When the reaction [C4H9S]* + MoO2Cl2 → Cl* + [C4H9S]MoO2Cl at a full inhibitor layer of butanethiol (bound by BuSH + OH* → C4H9S* + H2O; 4.1 per nm²) on amorphous MoO3 with 4.1 OH per nm² (a model of molybdenum's native oxide) (1.46 nm² cell, gas at 10 Pa) is calculated with transition-state theory on r²SCAN+rVV10 (remark: not checked against measurements; no saddle was found; one patch of a glass that a learned potential made; the products lie above the transition state; with estimated vibrations), the log10 of the reactive sticking coefficient at 400 °C is -9.7.

When the gas-phase abstraction SiH3N(CH3)2 + H → SiH2N(CH3)2 + H2 is calculated with transition-state theory with Eckart tunneling on ωB97M-V//ωB97X-D3(BJ), the high-pressure-limit log₁₀(reaction efficiency per collision) at 100 °C is -3.5, the high-pressure-limit log₁₀(reaction efficiency per collision) at 200 °C is -3.2, the high-pressure-limit log₁₀(reaction efficiency per collision) at 300 °C is -3.0 and the high-pressure-limit log₁₀(reaction efficiency per collision) at 400 °C is -2.8.

We ran transition-state theory on HSE06-D3(BJ)//r²SCAN+rVV10 on the reaction N-H* + BCl3 → N-BCl2* + HCl on amorphous Si3N4 with 4.3 NH2 and 4.3 NH per nm² (1.16 nm² cell, gas at 10 Pa) (remark: r2SCAN+rVV10 missed its lab check on sticking probabilities; its edge-sharing tetrahedra may be unusually reactive; one patch of a glass that a learned potential made; the slab has a lower form) and found that its log10 of the reactive sticking coefficient at 250 °C is 0.0.

When the reaction [C4H9S]* + MoCl5 → Cl* + [C4H9S]MoCl4 at a full inhibitor layer of butanethiol (bound by BuSH + OH* → C4H9S* + H2O; 3.1 per nm²), less one molecule per cell, on a-Ta2O5 with a surface OH coverage of 4.7 per nm² (1.27 nm² cell, gas at 10 Pa) is calculated with transition-state theory on HSE06-D3(BJ)//r²SCAN+rVV10 (remark: not checked against measurements; one patch of a glass that a learned potential made; the slab has a lower form; with estimated vibrations), the log10 of the reactive sticking coefficient at 400 °C is 0.0.

We ran transition-state theory with Eckart tunneling on ωB97M-V//ωB97X-D3(BJ) on the addition MoO2Cl2(g) + SiH2Cl2(g) → MoO(SiH2ClO)Cl3(g) (remark: not checked against measurements; may be far slower at low pressure) and found that its high-pressure-limit log₁₀(reaction efficiency per collision) at 100 °C is -16.9, its high-pressure-limit log₁₀(reaction efficiency per collision) at 200 °C is -14.6, its high-pressure-limit log₁₀(reaction efficiency per collision) at 300 °C is -13.1 and its high-pressure-limit log₁₀(reaction efficiency per collision) at 400 °C is -12.0.

We ran transition-state theory on rev-vdW-DF2//r²SCAN+rVV10 on the reaction [C4H11O3P]* + Ru(PhEt)(Et-chd) → [C4H11O3P]Ru(PhEt)* + Et-chd (Ru(PhEt)(Et-chd) = (1-ethyl-1,4-cyclohexadiene)(ethylbenzene)ruthenium) at a full inhibitor layer of butylphosphonic acid (bound by BuPO3H2 → PC4H10O3* + ½ H2; 5.7 per nm²) on Ru(0001) (clean surface) (1.57 nm² cell, gas at 10 Pa) (remark: not checked against measurements; from a constrained structure, not a true saddle; its electronic state is in doubt; the reference layer relaxed to a lower form; with estimated vibrations) and found that its log10 of the reactive sticking coefficient at 250 °C is -66.4.

We ran transition-state theory on rev-vdW-DF2//r²SCAN+rVV10 on the reaction [C4H9O3P]H* + Hf(NMe2)4 → [C4H9O3P]Hf(NMe2)3* + HNMe2 (Hf(NMe2)4 = tetrakis(dimethylamido)hafnium) at a full inhibitor layer of butylphosphonic acid (bound by BuPO3H2 → PC4H10O3* + ½ H2; 5.6 per nm²) on clean TiN (100) facet (1.78 nm² cell, gas at 10 Pa) (remark: not checked against measurements; from a constrained structure, not a true saddle; with estimated vibrations) and found that its log10 of the reactive sticking coefficient at 250 °C is -74.1.

When the reaction RuCpEt(CO)2 → C9H9O2Ru* + H* (by C-H scission; RuCpEt(CO)2 = dicarbonyl(cyclopentadienyl)(ethyl)ruthenium) on bare (001) face of TiSi2 in the C54 structure (Strukturbericht notation) (1.57 nm² cell, gas at 10 Pa) is calculated with transition-state theory on optB88-vdW//r²SCAN+rVV10 (remark: r2SCAN+rVV10 missed its lab check on sticking probabilities; the slab has a lower form; with estimated vibrations), the log10 of the reactive sticking coefficient at 250 °C is 0.0.

When the reaction MoOCl4 → MoOCl3* + Cl* at a full inhibitor layer of (dimethylamino)trimethylsilane (bound by SiMe3(NMe2) → SiC5H14N* + ½ H2; 2.0 per nm²) on Mo(110) (clean surface) (1.54 nm² cell, gas at 10 Pa) is calculated with transition-state theory on r²SCAN+rVV10 (remark: not checked against measurements; an upper limit; the inhibitors move aside, over an unknown barrier; with estimated vibrations), the log10 of the reactive sticking coefficient at 400 °C is 0.0.

When the reaction ethanedithiol → C2H5S2* + H* (ethanedithiol = 1,2-ethanedithiol) on W(110) (clean surface) (1.13 nm² cell, gas at 10 Pa) is calculated with transition-state theory on rev-vdW-DF2//r²SCAN+rVV10 (remark: this method missed its lab check on sticking probabilities; an upper limit; no saddle was found), the log10 of the reactive sticking coefficient at 250 °C is 0.0.

When the reaction O-H* + Hf(OiPr)4 → O-Hf(OiPr)3* + iPrOH (Hf(OiPr)4 = tetraisopropoxohafnium) on a-Al2O3 with a surface OH coverage of 7.2 per nm² (2.22 nm² cell, gas at 10 Pa) is calculated with transition-state theory on HSE06-D3(BJ)//r²SCAN+rVV10 (remark: r2SCAN+rVV10 missed its lab check on sticking probabilities; a higher saddle may lie on the way; an upper limit; no saddle was found; one patch of a glass that a learned potential made; the slab has a lower form), the log10 of the reactive sticking coefficient at 250 °C is 0.0.

We ran transition-state theory with Eckart tunneling on ωB97M-V//ωB97X-D3(BJ) on the gas-phase reaction MoO2F2 + CH3OH → MoO2(CH3O)F + HF (remark: this method missed its lab check on rates) and found that its high-pressure-limit log₁₀(reaction efficiency per collision) at 100 °C is -6.5, its high-pressure-limit log₁₀(reaction efficiency per collision) at 200 °C is -6.2, its high-pressure-limit log₁₀(reaction efficiency per collision) at 300 °C is -6.0 and its high-pressure-limit log₁₀(reaction efficiency per collision) at 400 °C is -5.9.